First-principles data

| compound | symmetry | case | method | remark | result |
|---|---|---|---|---|---|
| Zr2TiSiO8 | C222, No. 21 | - | GGA-PBEsol | - | electron band mass 1.09 m₀ |
| 3R-MoTe2 | R3m, No. 160 | - | PBEsol on HSE06 bands+SOC | - | one-third of the trace of the hole mobility tensor at 300 K 63.95 cm²/Vs; μh in the basal plane at 300 K 84.31 cm²/Vs; in-plane averaged hole mobility μh (strained plane, T = 300 K) 84.31 cm²/Vs |
| ReNb2S2Se4 | P3m1, No. 156 | - | rVV10 | - | V/N 21.3 A^3/atom |
| LaAgCdP2 | P3m1, No. 156 | - | GGA-PBEsol | - | elastic Debye temperature θD 292.8 K |
| AgCu2Al2 | Cm, No. 8 | - | mBEEF | - | ΔEf -0.19 eV/atom |
| NaAlSeS | C2 | - | DFT-LDA | doubtful: it relaxed to a cell whose proportions differ from the given one's by over 8% | ΔEf -1.15 eV/atom |
| BaCaH2N2 | I41md | - | r2SCAN meta-GGA | - | calculated bandgap energy 1.94 eV |
| RbAg2RhF6 | R-3, No. 148 | +1.6% biaxial strain in the (11-20) plane, other dimensions held | r2SCAN meta-GGA | - | elastic strain energy 2.190 meV atom⁻¹; average in-plane stress (tensile positive) 1.279 GPa |